DFT results

| crystal | symmetry | theory | remark | energy of mixing from Co3Ni5 and Co3Cu5 in the P2/m structure [meV/atom] |
|---|---|---|---|---|
| monoclinic Co3Cu4Ni | Pm | r2SCAN | doubtful: it includes the strain energy of another functional's geometry | 16.10 |